r²SCAN gives Fe$_2$Pd$_8$Sb(1 0 0) (C2/m, No. 12) (film 13.3 angstroms in thickness) a DOS near E$_F$ (about ±0.2 eV) of 0.586 states/eV per atom, a DOS spin polarization near E$_F$ of -42.85 % and a largest atomic spin magnetic moment of 3.585 Bohr magnetons. r²SCAN predicts that BaFeSi$_3$ (I4mm, No. 107) has a DOS near E$_F$ (about ±0.2 eV) of 0.767 states/eV per atom. r2SCAN+SOC gives BaMg$_2$Ag$_2$Ga$_2$ (R$\bar{3}$m, No. 166) a DOS near E$_F$ (about ±0.2 eV) of 0.526 states/eV per atom. r2SCAN+rVV10 gives Mg$_3$Rh$_2$NiIn$_3$(10$\bar{1}$0) (P$\bar{6}$2m, No. 189) (film 19.6 angstroms in thickness) a DOS near E$_F$ (about ±0.2 eV) of 0.429 states/eV per atom. HSE06 gives CrB-type ScSi(1 0 0) (Cmcm, No. 63) (film 4.0 angstroms in thickness) a DOS near E$_F$ (about ±0.2 eV) of 0.336 states/eV per atom. PBEsol gives Ta$_3$W$_5$(1 1 0) (P4/mmm, No. 123) (film 9.0 angstroms in thickness) (remark: doubtful) a DOS near E$_F$ (about ±0.2 eV) of 0.714 states/eV per atom. v2-sregTM predicts that the (110) surface of MoPt4 (I4/mmm) (5.8 Å film) has a DOS near E$_F$ (about ±0.2 eV) of 1.342 states/eV per atom. PBEsol gives SrCu(11$\bar{2}$0) (R$\bar{3}$m, No. 166) (film 6.4 angstroms in thickness) a DOS near E$_F$ (about ±0.2 eV) of 0.630 states/eV per atom. PBEsol predicts that Ca$_4$Ga$_2$Al (R$\bar{3}$m, No. 166) has a DOS near E$_F$ (about ±0.2 eV) of 0.563 states/eV per atom. r2SCAN+SOC predicts that the (10-10) surface of Ba2In6Sn (P-3m1) (11.7 Å film) (remark: doubtful) has a DOS near E$_F$ (about ±0.2 eV) of 0.487 states/eV per atom. HISS predicts that Sc$_3$ZnAl$_3$Si$_2$(10$\bar{1}$0) (P$\bar{6}$2m, No. 189) (film 17.4 angstroms in thickness) has a DOS near E$_F$ (about ±0.2 eV) of 0.291 states/eV per atom. r2SCAN+D3(BJ) gives ScPd6Ga2 (C2/m) a DOS near E$_F$ (about ±0.2 eV) of 0.383 states/eV per atom. PBEsol+U predicts that AlB2-type GdB$_2$ has a DOS near E$_F$ (about ±0.2 eV) of 0.434 states/eV per atom, an average band velocity magnitude at E$_F$ of 5.141 10⁵ m/s, a DOS spin polarization near E$_F$ of -29.92 % and a largest atomic spin magnetic moment of 6.968 Bohr magnetons. HSE06 predicts that the (11-20) surface of TiMo3Ga2C2 (P3m1) (7.6 Å film) has a DOS near E$_F$ (about ±0.2 eV) of 0.397 states/eV per atom. BEEF-vdW predicts that Mg$_5$Rh$_6$Te(0 1 0) (Cmmm, No. 65) (film 6.6 angstroms in thickness) has a DOS near E$_F$ (about ±0.2 eV) of 0.557 states/eV per atom. PBEsol predicts that CaPdMnGe$_2$(1 0 0) (I$\bar{4}$m2, No. 119) (film 6.2 angstroms in thickness) has a DOS near E$_F$ (about ±0.2 eV) of 0.607 states/eV per atom, a DOS spin polarization near E$_F$ of -6.33 % and a largest atomic spin magnetic moment of 3.339 Bohr magnetons. r²SCAN predicts that W$_5$RuPt$_4$(1 0 1) (P4/mmm, No. 123) (film 10.8 angstroms in thickness) has a DOS near E$_F$ (about ±0.2 eV) of 0.876 states/eV per atom. r²SCAN predicts that a (101) film of MgZr$_2$Au$_3$ (film thickness ca. 12 Å, Miller indices {301} in the underlying tetragonal lattice, Cu substitution at the outermost Au positions) has a DOS near E$_F$ (about ±0.2 eV) of 0.763 states/eV per atom. HSE06 gives the (100) surface of HfCoGe (Pnma) (12.8 Å film) a DOS near E$_F$ (about ±0.2 eV) of 0.440 states/eV per atom. PBEsol predicts that Hf$_4$GaGeC$_2$(11$\bar{2}$0) (P$\bar{6}$m2, No. 187) (film 4.9 angstroms in thickness) has a DOS near E$_F$ (about ±0.2 eV) of 0.706 states/eV per atom. r²SCAN predicts that the (001) surface of Ti4CSb2 (I4/mmm) (21.0 Å film) has a DOS near E$_F$ (about ±0.2 eV) of 0.874 states/eV per atom. vdW-DF2 predicts that Ta$_5$Ru(0 1 0) (Cmmm, No. 65) (film 13.7 angstroms in thickness) has a DOS near E$_F$ (about ±0.2 eV) of 0.904 states/eV per atom. PBEsol predicts that MgScPtAu (F$\bar{4}$3m, No. 216) has a DOS near E$_F$ (about ±0.2 eV) of 0.486 states/eV per atom, an average band velocity magnitude at E$_F$ of 7.975 10⁵ m/s, a modulus of rigidity (Hill average) of 39.79 GPa, an aggregate Young's modulus Y (VRH) of 107.8 GPa, a C11 of 153.1 GPa and a C12 of 109.5 GPa. OFR2 gives MgLa2Y (I-4m2) a DOS near E$_F$ (about ±0.2 eV) of 1.465 states/eV per atom and an average band velocity magnitude at E$_F$ of 2.507 10⁵ m/s.